First-principles data

Within r2SCAN on r2SCAN+rVV10 geometries, a Sn atom (in C6H18N3Sn; bonded to 3 N, and to Ru of the surface) of reacted Sn(NMe2)4 (split into C6H18N3Sn (on Ru) and C2H6N (on Ru)) on bare Ru(0001) (coverage 0.99 per nm²) (remark: other products may be lower) is found to have a Bader charge of Sn (ground state) of 1.44 e, a Bader charge of Sn (with the core hole, counting its charge) of 1.50 e and an adsorbate's gain of Bader electrons with the core hole (which overstates the charge transfer) of 0.87.
Within TASK, interstitial H near the interface of SiO2 on the polar faces of GaN (defect bound to 1 N at q = +1 and to 1 Si at q = -1, located in amorphous SiO2 0.1 Å from interface 2 with N-polar (000-1) GaN) (remark: one site in one model; the H stays a proton, with its electrons on the stack's own atoms; the same calculation in HSE06 missed its lab check) is found to have an effective correlation energy U (charge 0) of -1.61 eV.